DFT results

At the DFT (r2SCAN) level, KLi₂As (No. 59) shows a formation energy per atom of -0.72 eV/atom.

According to hybrid DFT (HSE06), MgLi2SiSe2S2 (C2) has a hole eff. mass (directional harmonic avg.) of 1.283 m₀ and a ΔH_mix relative to MgLi₂SiS₄ (I4̄2m) and MgLi₂SiSe₄ (I4̄2m) of 2.922 meV atom⁻¹.

At the DFT (r2SCAN) level, Sc₄CoAl₃ (No. 123) shows an electronic density of states near the Fermi level (within about 0.4 eV) of 0.410 states/eV per atom, a spin polarization near EF of 17.58 % and a maximum site-projected spin moment of 1.455 Bohr magnetons.

According to hybrid DFT (HSE06), a (10-10) film of MgYAl (about 9 Å thick, with Lu for the outermost Y) has a calculated bandgap of 0.00 eV.

At the DFT (r2SCAN) level, B-site Se in NbB₂ (No. 164) (1 of 36 replaced) shows a substitutional energy of 7.81 eV.

At the DFT (PBEsol) level, the CrMn₂C(110) surface (No. 63) (film 7.6 angstroms in thickness) (remark: doubtful) shows an electronic density of states near the Fermi level (within about 0.2 eV) of 0.950 states/eV per atom, a spin polarization near EF of -2.23 % and a maximum site-projected spin moment of 3.158 Bohr magnetons.

According to DFT (r2SCAN), a neutral La vacancy (8-fold site) in La2Pt3PdSn2 (P3m1) (32-atom cell, from the pure elements) (remark: doubtful) has a ΔEf of 4.18 eV.

According to DFT (r2SCAN), the V₂Pd₂C(101̄1) surface (No. 166) (film 7.3 angstroms in thickness) has an average distance from each atom to its closest neighbor of 2.239 Å, a geometric slab thickness excluding atomic radii of 6.269 Å and a minimum distance between any two atoms of 1.963 Å.